Calculated properties

amorphous InGaZnO4 with a low mass density of 5.24 g cm⁻³, In atom (bonded to 4 O; to 5 O without the defect; 2.54 Å from the defect) at an O vacancy (charge +2; the missing O was bonded to 1 In, 1 Ga and 1 Zn; nearest metals In at 2.5 Å, Zn at 2.7 Å, Ga at 2.8 Å, Zn at 3.0 Å and In at 3.1 Å) by HSE06 on r2SCAN geometries (remark: such values missed their lab check, which had only other elements; a learned potential made the glass) => C_Q(¹¹⁵In) -265 MHz